CaBi2RuO8 in P2/m; r2SCAN; single-crystal elastic constant C11: 163 GPa; single-crystal elastic constant C12: 97.0 GPa; single-crystal elastic constant C13: 112 GPa; single-crystal elastic constant C22: 286 GPa; single-crystal elastic constant C23: 99.8 GPa; single-crystal elastic constant C33: 168 GPa